First-principles data

compound, space group, functional, result, lab value
rhombohedral Ti3RuCN3, R3m, DFT-PBEsol, calculated density 6.421 g/cc; average nearest-neighbor distance ⟨dNN⟩ 2.050 Å; a 3.023 Å; c-axis length 29.28 Å; average of the 6 shortest interatomic distances from the Ru site 2.191 Å, -
orthorhombic Cs2K3ClI4, Immm, hybrid DFT (HSE06), calculated density 3.155 g/cc; average nearest-neighbor distance ⟨dNN⟩ 3.517 Å; a 5.088 Å; length of lattice vector b 7.463 Å; c-axis length 25.67 Å; mean interatomic distance between cesium and its 6 nearest neighbouring atoms 3.691 Å, -
Ca2PtInN, P4/mmm, DFT (r2SCAN), calculated density 6.648 g/cc; average nearest-neighbor distance ⟨dNN⟩ 2.440 Å; a 5.072 Å; c-axis length 3.923 Å; average of the 2 shortest interatomic distances from the Pt site 1.961 Å, -
rhombohedral GeSnO3, R-3c, DFT-PBEsol, calculated density 6.386 g/cc; average nearest-neighbor distance ⟨dNN⟩ 2.097 Å; a 5.607 Å; c-axis length 13.71 Å; average of the 3 shortest interatomic distances from the Ge site 2.219 Å, -
orthorhombic Co3Cu2Ge, Cmmm, DFT-PBEsol, calculated density 9.416 g/cc; average nearest-neighbor distance ⟨dNN⟩ 2.461 Å; a 3.634 Å; length of lattice vector b 10.71 Å; c-axis length 3.411 Å; average of the 12 shortest interatomic distances from the Co site 2.503 Å, -
cubic Cu3SbSe4, P-43m, DFT (r2SCAN), calculated density 5.759 g/cc; average nearest-neighbor distance ⟨dNN⟩ 2.427 Å; a 5.658 Å; average of the 4 shortest interatomic distances from the Sb site 2.617 Å, "Cu3SbSe4 (I-42m): density = 6 g/cm³ (298 K, pycnometric)"
hexagonal Hf2PbN, P63/mmc, DFT (r2SCAN), calculated density 13.92 g/cc; average nearest-neighbor distance ⟨dNN⟩ 2.469 Å; a 3.298 Å; c-axis length 14.64 Å; average of the 6 shortest interatomic distances from the Pb site 3.099 Å, -
triclinic K2Se2P2TeS, P1, DFT-PBEsol, calculated density 2.955 g/cc; average nearest-neighbor distance ⟨dNN⟩ 2.476 Å; a 6.126 Å; length of lattice vector b 6.773 Å; c-axis length 7.032 Å; average distance from S to the nearest atom 2.015 Å, -